formula & symmetry & system & functional & result & experimental value \\
\hline
Ag₃Ge₅P₆ & I-43m & start: r²SCAN & GW (G0W0 from r2SCAN) & calculated E_gap 0.89 eV & band gap = 0.76 eV (single crystal, p-type) \\
Li₂SnTeO₆ & Pnn2 & - & r2SCAN+rVV10 & shear modulus G 66 GPa; Young's modulus 166 GPa & - \\
monoclinic LaTaO₄ & P2₁/c & - & HSE06 & calculated E_gap 5.05 eV & - \\
K2Zn(N3)N & I4/m & - & r2SCAN+rVV10 & magnetic moment per atom 0.00 μB per atom & - \\
Mg3Rh4Hg2H & I4/mmm & - & r²SCAN & ΔE_f -0.30 eV/atom & - \\
Bi2Sn2O7 & Cc & - & r²SCAN & mass per unit volume 8.25 g/cm3; formation energy with respect to competing phases -31 meV/atom; E_coh per atom 4.45 eV/atom & - \\
Mo₅P₆ & P-6m2 & - & r²SCAN & bulk modulus K 207 GPa & - \\
Zr₈Ti₁₅GeO₄₇ & P1 & - & r²SCAN & magnetic moment per atom 0.00 μB per atom & - \\